Computed values

transition-state theory on rev-vdW-DF2//r2SCAN+rVV10 gives the etch step (*Si)Si(OH)3 + HF(g) → *SiH + SiF(OH)3(g) (HF breaking the last Si-Si back bond) on (111) surface of silicon with every outermost atom terminated by a single hydrogen atom (in-plane cell area of 1.15 nm²) (remark: r2SCAN+rVV10 missed its lab check on barriers) a log10 of the elementary-step rate per free surface site in s⁻¹ from the gas at p = 1 Torr and T = 25 °C of -14.0, a log10 of the elementary-step rate per free surface site in s⁻¹ from the gas at p = 1 Torr and T = 250 °C of -7.2, a log10 of the elementary-step rate per free surface site in s⁻¹ from the gas at p = 1 Torr and T = 600 °C of -3.5, a log base 10 of the per-second reaction rate constant of the adsorbed species at 25 °C of -11.8, a log base 10 of the per-second reaction rate constant of the adsorbed species at 250 °C of -1.6 and a log base 10 of the per-second reaction rate constant of the adsorbed species at 600 °C of 3.9.

transition-state theory on rev-vdW-DF2//r2SCAN+rVV10 predicts that the ligand transfer O* + PCl3 → O-PCl2* + Cl*, which hands Cl to a top Si atom (originally bonded to 4 O) on amorphous SiO2 with 1.4 free OH per nm² (1.45 nm² cell) (remark: not checked against measurements; one patch of a glass that a learned potential made; the site is in a strained three-membered ring; the surface is metastable, as it has a lower form) has a log10 of the gas-surface reaction rate per open site in s⁻¹ at 1 Torr and 150 °C, gas phase as the initial state of -11.6, a log10 of the gas-surface reaction rate per open site in s⁻¹ at 1 Torr and 250 °C, gas phase as the initial state of -9.3, a log10 of the gas-surface reaction rate per open site in s⁻¹ at 1 Torr and 350 °C, gas phase as the initial state of -7.7, a log10 of the kinetic constant in s⁻¹ for the adsorbed molecule passing over the barrier at 150 °C of -4.7, a log10 of the kinetic constant in s⁻¹ for the adsorbed molecule passing over the barrier at 250 °C of -1.6 and a log10 of the kinetic constant in s⁻¹ for the adsorbed molecule passing over the barrier at 350 °C of 0.5.